Simulation summary

[transition-state theory on r²SCAN+rVV10] amorphous SnO2, one triplet O2 molecule, at one cell's bottleneck, in a ring of 5 Sn and 5 O atoms, centred 1.66 Å from the nearest atom of the undisturbed glass, closest contact O to O 2.20 Å (remark: not checked against measurements; a learned potential made the glass; bonds of the glass change; the search can miss sites where the gas takes an electron or reacts; one of the path's saddles is unconfirmed, so the barrier may be too low; uncertain by an order of magnitude or more; a real film may be far more permeable): log₁₀[P/(mol m⁻¹ s⁻¹ Pa⁻¹)] (that cell, dilute gas, 25 °C) = -77.1, log₁₀[P/(mol m⁻¹ s⁻¹ Pa⁻¹)] (that cell, dilute gas, 200 °C) = -54.4, log₁₀[P/(mol m⁻¹ s⁻¹ Pa⁻¹)] (that cell, dilute gas, 400 °C) = -42.8
[transition-state theory on rev-vdW-DF2 on r²SCAN+rVV10 geometries] Ga2O3 (amorphous), one triplet O2 molecule (remark: not checked against measurements; a learned potential made the glass; the search can miss sites where the gas takes an electron or reacts; uncertain by an order of magnitude or more; a real film may be far more permeable; in some cells the gas only turns or shifts at the saddle, or the gas is partly an ion, which semilocal DFT favours, or some of the gas's spin passes to the glass, or the barrier is only a lower bound for its path, or a lower path may be missing): log₁₀[P/(mol m⁻¹ s⁻¹ Pa⁻¹)] for the dilute gas at 25 °C, 5-cell median = -72.1, log₁₀[P/(mol m⁻¹ s⁻¹ Pa⁻¹)] for the dilute gas at 200 °C, 5-cell median = -51.3, log₁₀[P/(mol m⁻¹ s⁻¹ Pa⁻¹)] for the dilute gas at 400 °C, 5-cell median = -40.7
[transition-state theory on r²SCAN+rVV10] amorphous MgSiO3, one H2O molecule, at one cell's bottleneck, in a ring of 1 Mg, 4 Si and 5 O atoms, centred 1.8 Å from the nearest atom of the undisturbed glass, closest contact H to O 1.57 Å (remark: not checked against measurements; a learned potential made the glass; bonds of the glass change; for the intact gas, which may also react with the glass; a lower path may be missing; uncertain by an order of magnitude or more; a real film may be far more permeable): log₁₀[P/(mol m⁻¹ s⁻¹ Pa⁻¹)] (that cell, dilute gas, 200 °C) = -33.1, log₁₀[P/(mol m⁻¹ s⁻¹ Pa⁻¹)] (that cell, dilute gas, 400 °C) = -28.1, log₁₀[P/(mol m⁻¹ s⁻¹ Pa⁻¹)] (that cell, dilute gas, 900 °C) = -23.0
[transition-state theory on r²SCAN+rVV10] Si52N56H16 supercell representing Si-rich amorphous SiN:H with 13 at% H, one Ar atom (remark: not checked against measurements; the glass is a bond-switching model; uncertain by an order of magnitude or more; a real film may be far more permeable): log₁₀[P/(mol m⁻¹ s⁻¹ Pa⁻¹)] for the dilute gas at 25 °C, 5-cell median = -106.1, log₁₀[P/(mol m⁻¹ s⁻¹ Pa⁻¹)] for the dilute gas at 200 °C, 5-cell median = -72.2, log₁₀[P/(mol m⁻¹ s⁻¹ Pa⁻¹)] for the dilute gas at 400 °C, 5-cell median = -55.0
[transition-state theory on PBE0-D3(BJ) on r²SCAN+rVV10 geometries] GeO2 (amorphous), one H2O molecule (remark: not checked against measurements; a learned potential made the glass; may hold only below about 10^-1 Pa; uncertain by an order of magnitude or more; a real film may be far more permeable; in some cells what the saddle joins is unconfirmed, or one of the path's saddles is unconfirmed, so the barrier may be too low, or a lower path may be missing, or the gas only turns or shifts at the saddle): log₁₀[P/(mol m⁻¹ s⁻¹ Pa⁻¹)] for the dilute gas at 25 °C, 5-cell median = -16.5